With r2SCAN+rVV10 shifted to the HSE06 gap, we obtain for C₈H₉F₈N₄NiP (P4/nmm) a refractive index in the long-wavelength limit of 1.65, an ε_inf of 2.71, a RI at 589 nm of 1.68, a Δn (long-wavelength limit) of 0.078, a birefringence Δn at 589 nm of 0.082 and an Abbe number of 29.